Computed values

Compound  Case  Method  Remark  Initial-state Hf 4f binding-energy shift caused by the defect (one atom 3.2 Å from the defect's centre) [eV]  Initial-state O 1s binding-energy shift caused by the defect (one atom 3.4 Å from the defect's centre) [eV]  Initial-state Hf 4f binding-energy shift caused by the defect (one atom 3.4 Å from the defect's centre) [eV]  Initial-state N 1s binding-energy shift caused by the defect (one atom 3.5 Å from the defect's centre) [eV]  Initial-state Ti 2p binding-energy shift caused by the defect (one atom 3.5 Å from the defect's centre) [eV]  Initial-state Hf 4f binding-energy shift caused by the defect (one atom 3.6 Å from the defect's centre, the lower in value of 2 sorts there) [eV]
m-HfO2(010) with TiN(001) top and bottom electrodes  Ti on Hf's site (3.3 Å into the monoclinic HfO2(010) from the electrode's outer plane; nearest its centre are Ti at 0.0 Å, O at 1.8 Å and O at 1.8 Å) in a stack  PBEsol on r2SCAN geometries  atoms' shifts narrowly missed their lab check; one small model of the interface; the stack has a lower, rebuilt form; includes a wider rearrangement of the stack  0.38  -0.23  0.06  -0.22  0.00  0.07